First-principles data

HSE06 hybrid DFT predicts that C1 Nb2 Pb1 [P63/mmc, #194] (remark: without LO-TO splitting) has a maximum zone-center phonon frequency (no LO-TO splitting) of 650 cm⁻¹.
GGA-PBEsol gives Hf1 Sb1 Ti1 [I4/mmm, #139] (remark: without LO-TO splitting) a maximum zone-center phonon frequency (no LO-TO splitting) of 228 cm⁻¹.
EAM (force field) gives NiAgCu3 [Imm2] (+3% biaxial strain in the (001) plane) (remark: without LO-TO splitting) a maximum zone-center phonon frequency (no LO-TO splitting) of 240 cm⁻¹.
r2SCAN meta-GGA predicts that rutile tin dioxide (pressure: 4.5 GPa) (remark: without LO-TO splitting) has a maximum zone-center phonon frequency (no LO-TO splitting) of 790 cm⁻¹. Experiment gives SnO2 (rutile, P42/mnm) at ambient pressure a highest zone-centre phonon of 776 cm⁻¹ (single crystal, B2g, Raman).
r2SCAN meta-GGA gives O4 P1 Rb2 Tl1 [Imm2, #44] (remark: without LO-TO splitting) a maximum zone-center phonon frequency (no LO-TO splitting) of 1017 cm⁻¹.
r2SCAN meta-GGA gives M'-yttrium tantalate [P2/c, #13] (strained +1.5% in shear between [010] and [100]) (remark: without LO-TO splitting) a maximum zone-center phonon frequency (no LO-TO splitting) of 816 cm⁻¹. When unstrained YTaO4 (M' (modified monoclinic), P2/c) is measured, the highest zone-centre phonon is 818 cm⁻¹ (powder, Raman-active modes only, Raman spectroscopy).
r2SCAN meta-GGA gives Ti2W3 [R-3m] (+3% biaxial strain in the (0001) plane) (remark: without LO-TO splitting) a maximum zone-center phonon frequency (no LO-TO splitting) of 271 cm⁻¹.
r2SCAN meta-GGA gives Ag3 As2 Cs3 [R-3m, #166] (cell parameters taken from Cs3Ag3P2) (remark: without LO-TO splitting) a maximum zone-center phonon frequency (no LO-TO splitting) of 236 cm⁻¹.